Calculated properties

| compound | space group | system | functional | computed band gap [eV] |
|---|---|---|---|---|
| SnPbTe₂ | P4/mmm | -2.25% (001) biaxial strain | r²SCAN | 0.00 |